Tl4LiF5 (space group I4/m) / r²SCAN / crystal density: 8.38 g/cm^3 / decomposition energy (negative if stable): 11 meV/atom / energy of cohesion: 3.56 eV per atom
tetradymite-type Bi2Te2Se (space group R-3m) / r²SCAN+D4 / crystal density: 7.48 g/cm^3 / decomposition energy (negative if stable): -12 meV/atom [lab value: density 8.08 g/cm³ (kawazulite, calculated from X-ray cell)]
Al3CuPdCa (space group P-6m2), without spin polarization / r²SCAN+rVV10 / crystal density: 4.66 g/cm^3 / energy of cohesion: 4.22 eV per atom / DOS at E_F: 0.386 per eV per atom
Ni2La2AsP (space group P-6m2) / r²SCAN / crystal density: 6.99 g/cm^3 / decomposition energy (negative if stable): 30 meV/atom / energy of cohesion: 5.12 eV per atom / DOS at E_F: 0.34 per eV per atom